Au3 Ba4 Bi1 (space group #139) was studied in r²SCAN, where its PDOS(EF) of barium 5d orbitals per eV per atom of Ba equals 0.81, its PDOS(EF) of gold 5d orbitals per eV per atom of Au equals 0.039, its PDOS(EF) of bismuth 6s orbitals per eV per atom of Bi equals 0.021 and its PDOS(EF) of bismuth 6p orbitals per eV per atom of Bi equals 0.39.

Within r²SCAN, Pt1 Sc2 (space group #62) is found to have a PDOS(EF) of scandium 3d orbitals per eV per atom of Sc of 1.03 and a PDOS(EF) of platinum 5d orbitals per eV per atom of Pt of 0.11.